Simulation summary

[DFT-HSE06] Ag2AlGaS4 (I-42m): V/N = 21.5 Å^3/atom
[MS2] K3AlF6 (R-3, #148) (remark: doubtful): harmonic average of the effective mass of holes over crystal directions = 8.609 m_0
[DFT-HSE06] Si5Te6 (C2/m) (remark: doubtful: it includes the strain energy of another functional's geometry): enthalpy of formation = 0.19 eV/atom
[DFT (LDA)] Sn4TeS7 (P3m1), +1.5% biaxial strain in the (0001) plane: strain energy E_s = 4.137 meV per atom, average of the two in-plane principal stresses (tension taken as positive) = 1.891 GPa
[HSE06+BSE] CaBi2TiO6 (R3, #146), at 8 GPa: binding energy of the lowest zero-momentum exciton = 0.439 eV, excitation energy of the lowest-lying bright excitonic state = 3.769 eV, energy at which optical absorption first reaches 10 per micrometre = 3.617 eV, reflectance (589 nm) = 21.23 %, n(589 nm) = 2.709
[B1WC] MgBe3Se4 (P-43m), +1.5% biaxial strain in the (001) plane: calculated energy band gap = 3.42 eV
[AM05] Mg2Hg3ZnS6 (P3m1, #156), at 2 GPa: calculated energy band gap = 0.79 eV
[DFT-PBEsol] LuAlC (Cmcm, #63), with the lattice vectors of YAlC: average DOS within approximately ±0.2 eV of the Fermi level = 0.125 states/eV per atom
[DFT-r2SCAN] Ga3SiCP2N (Pm): a = 5.773 Å, unit cell dimension b = 3.415 Å, lattice constant c = 6.093 Å, density = 4.496 g/cm³, average nearest-neighbor distance = 2.045 Å, conventional unit cell angle β = 90.07 deg
[DFT-r2SCAN] LaZr2Ir2 (I4/mmm, #139): a = 4.563 Å, lattice constant c = 10.98 Å, density = 10.26 g/cm³, average nearest-neighbor distance = 2.824 Å
[DFT-PBEsol] Hf2ZrVO8 (P-42m, #111): imaginary part of the refractive index at 589 nm = 0.019, n(193 nm) = 2.161
[vdW-DF-C09] Li7TaO6 (R3, #146), strained +4.5% in shear between [11-20] and [1-100]: harmonic average of the effective mass of holes over crystal directions = 1.176 m_0, strain energy E_s = 2.845 meV per atom, shearing stress (τ) = 2.160 GPa